Computed values

| crystal | case | functional | remark | result |
|---|---|---|---|---|
| F-doped Σ3 (112)[1-10] symmetric tilt grain boundary of fcc Rh | on Rh sites, solute coverage 5.65 atoms/nm² | r2SCAN + Landauer transport | this method missed its lab check on pure metals' clean boundaries; may not be converged | ΔRA relative to the clean boundary 0.26 fΩ m²; RA 0.627 fΩ m²; mean electron reflection probability 59.2 %; ballistic Landauer conductance per unit area 0.9443 ×10¹⁵ S/m² |
| B solute at the (11-24)[1-100] STGB in hcp Ru | interstitial solute, 1.55×10¹⁴ atoms/cm² | PBEsol + Landauer transport | the same calculation in r2SCAN missed its lab check on pure metals' clean boundaries; may not be converged | ΔRA relative to the clean boundary -0.043 fΩ m²; RA 0.699 fΩ m²; mean electron reflection probability 55.0 %; ballistic Landauer conductance per unit area 0.7878 ×10¹⁵ S/m² |
| interstitial C impurity at an asymmetric Σ27 grain boundary in fcc Cu, (1 -4 1)/(-11 -4 5), misorientation 35.4° | MLIP stability rank 35/65 (rank 1 most stable), solute coverage 1.23 atoms/nm² | LAK + Landauer transport | the same calculation in r2SCAN missed its lab check on pure metals' clean boundaries | ΔRA relative to the clean boundary 0.155 fΩ m²; RA 0.326 fΩ m²; mean electron reflection probability 26.9 %; ballistic Landauer conductance per unit area 0.8251 ×10¹⁵ S/m² |
| F at the (114)[1-10] Σ9 STGB of bcc Mo | interstitial solute, 1.19×10¹⁴ atoms/cm² | r2SCAN + Landauer transport | this method missed its lab check on pure metals' clean boundaries | ΔRA relative to the clean boundary 0.059 fΩ m²; RA 0.950 fΩ m²; mean electron reflection probability 53.9 %; ballistic Landauer conductance per unit area 0.5672 ×10¹⁵ S/m² |
| tin replacing aluminum at a Σ5 (310)[001] symmetrical tilt boundary in CsCl-structured RuAl | GB solute coverage = 1.18 atoms nm⁻² | LAK + Landauer transport | the same calculation in r2SCAN missed its lab check on pure metals' clean boundaries; may not be converged | ΔRA relative to the clean boundary 0.080 fΩ m²; RA 2.65 fΩ m²; mean electron reflection probability 77.5 %; ballistic Landauer conductance per unit area 0.2925 ×10¹⁵ S/m² |
| fluorine incorporated interstitially at a Σ = 5 symmetric tilt boundary ((210) boundary plane, [001] rotation axis) in NiAl with the CsCl structure | GB solute coverage = 1.36 atoms nm⁻² | r2SCAN + Landauer transport | this method missed its lab check on pure metals' clean boundaries; may not be converged | ΔRA relative to the clean boundary 0.143 fΩ m²; RA 0.960 fΩ m²; mean electron reflection probability 49.4 %; ballistic Landauer conductance per unit area 0.5146 ×10¹⁵ S/m² |
| N at the asymmetric 52.2° grain boundary (3 -4 0)/(2 -11 10) (Σ75) in fcc Ir | lowest arrangement found, 3.61 solute atoms per nm² | LAK + Landauer transport | the same calculation in r2SCAN missed its lab check on pure metals' clean boundaries; the solute changed the boundary's structure | ΔRA relative to the clean boundary 0.139 fΩ m²; RA 0.754 fΩ m²; average reflection probability R for electrons incident from the (3 -4 0) grain 60.3 %; average reflection probability R for electrons incident from the (2 -11 10) grain 59.7 %; ballistic Landauer conductance per unit area 0.7955 ×10¹⁵ S/m² |
| Mn on the Sc site at the Σ5 (210)[001] symmetric tilt grain boundary of L1_2 Al3Sc | GB solute coverage = 2.68 atoms nm⁻² | PBEsol + Landauer transport | the same calculation in r2SCAN missed its lab check on pure metals' clean boundaries; what a magnetic solute adds depends strongly on the functional; may not be converged | ΔRA relative to the clean boundary 0.44 fΩ m²; RA 1.92 fΩ m²; mean electron reflection probability 52.6 %; ballistic Landauer conductance per unit area 0.2743 ×10¹⁵ S/m² |
| O (interstitial) at the C54-TiSi2 (101) twin GB | solute coverage 2.49 nm⁻², axes a < b < c | r2SCAN + Landauer transport | this method missed its lab check on pure metals' clean boundaries; may not be converged | ΔRA relative to the clean boundary 0.344 fΩ m²; RA 1.33 fΩ m²; mean electron reflection probability 46.0 %; ballistic Landauer conductance per unit area 0.3471 ×10¹⁵ S/m² |
| Co at the Σ3 (111)[1-10] symmetric tilt grain boundary in bcc W | interstitial solute, 1.44×10¹⁴ atoms/cm² | PBEsol + Landauer transport | the same calculation in r2SCAN missed its lab check on pure metals' clean boundaries; may not be converged | ΔRA relative to the clean boundary -0.3 fΩ m²; RA 1.11 fΩ m²; mean electron reflection probability 50.7 %; ballistic Landauer conductance per unit area 0.4578 ×10¹⁵ S/m² |
| C at the asymmetric 31° grain boundary (-5 -3 4)/(-3 2 1) in θ-CuAl2 | lowest configuration found in the search, areal density 5.44 solute atoms/nm² | LAK + Landauer transport | the same calculation in r2SCAN missed its lab check on pure metals' clean boundaries; the solute changed the boundary's structure; a lower structure may exist | ΔRA relative to the clean boundary 0.376 fΩ m²; RA 1.41 fΩ m²; average reflection probability R for electrons incident from the (-5 -3 4) grain 57.4 %; average reflection probability R for electrons incident from the (-3 2 1) grain 56.0 %; ballistic Landauer conductance per unit area 0.4022 ×10¹⁵ S/m² |
| (110) twin boundary in MnP-type NiSi with interstitial boron | GB solute coverage = 2.94 atoms nm⁻² | LAK + Landauer transport | the same calculation in r2SCAN missed its lab check on pure metals' clean boundaries; may not be converged | ΔRA relative to the clean boundary -0.090 fΩ m²; RA 1.09 fΩ m²; mean electron reflection probability 39.6 %; ballistic Landauer conductance per unit area 0.3622 ×10¹⁵ S/m² |
| interstitial B at the Σ11 (113)[1-10] symmetric tilt grain boundary in fluorite CoSi2 | GB solute coverage = 1.07 atoms nm⁻² | LAK + Landauer transport | the same calculation in r2SCAN missed its lab check on pure metals' clean boundaries; may not be converged | ΔRA relative to the clean boundary 0.45 fΩ m²; RA 2.51 fΩ m²; mean electron reflection probability 66.6 %; ballistic Landauer conductance per unit area 0.2650 ×10¹⁵ S/m² |